{"formula": "(0001)-cut slab of B4 (wurtzite, P63mc) AlN with 10 cationic layers and vacuum on both sides", "case": "2×2 cell, with 1 × (N³⁻ added on the positive face and N³⁻ taken off on the negative face) per 33 Å² cell", "xc": "r2SCAN+rVV10", "remark": "not checked against measurements", "spacing between cation layers 7 and 8 (counted from the polarization's positive face) [Å]": 2.483, "spacing between cation layers 8 and 9 (counted from the polarization's positive face) [Å]": 2.485, "spacing between cation layers 9 and 10 (counted from the polarization's positive face) [Å]": 2.459}
{"formula": "a free-standing (001) film of 12 cation layers cut from polar orthorhombic (Pca21) HfO2", "case": "polar axis c, bare, faces named by its polarization as cut", "xc": "r2SCAN+rVV10", "remark": "not checked against measurements; the film left that phase as it relaxed, and what it became depends on the search; the phase may yet survive in DFT; a lower form may have been missed", "spacing between cation layers 7 and 8 (counted from the polarization's positive face) [Å]": 2.603, "spacing between cation layers 8 and 9 (counted from the polarization's positive face) [Å]": 2.612, "spacing between cation layers 9 and 10 (counted from the polarization's positive face) [Å]": 2.629, "spacing between cation layers 10 and 11 (counted from the polarization's positive face) [Å]": 2.625, "spacing between cation layers 11 and 12 (counted from the polarization's positive face) [Å]": 2.731}
{"formula": "a free-standing (101) film of 8 cation layers cut from polar orthorhombic (Pca21) ZrO2", "case": "polar axis c, at +3% biaxial strain, with 1 × (OH⁻ added on the positive face and H⁺ added on the negative face) per 39 Å² cell", "xc": "r2SCAN+rVV10", "remark": "not checked against measurements", "spacing between cation layers 7 and 8 (counted from the polarization's positive face) [Å]": 1.561}
{"formula": "vacuum-separated Hf0.5Zr0.5O2 (101) slab containing 8 cation planes and constructed from the non-centrosymmetric orthorhombic structure (space group Pca2_1)", "case": "polar axis c, Hf and Zr in alternate planes, at -1.5% biaxial strain, with 1 × (OH⁻ added on the positive face and H⁺ added on the negative face) per 36 Å² cell", "xc": "r2SCAN+rVV10", "remark": "not checked against measurements", "spacing between cation layers 7 and 8 (counted from the polarization's positive face) [Å]": 1.669}
{"formula": "unsupported 16-cation-layer slab model of the rutile (P42/mnm) SnO2 (001) surface", "case": "clean slab", "xc": "r2SCAN+rVV10", "remark": "not checked against measurements", "spacing between cation layers 7 and 8 (counted from the surface, mean of both faces) [Å]": 1.584, "spacing between cation layers 8 and 9 (counted from the surface, mean of both faces) [Å]": 1.616}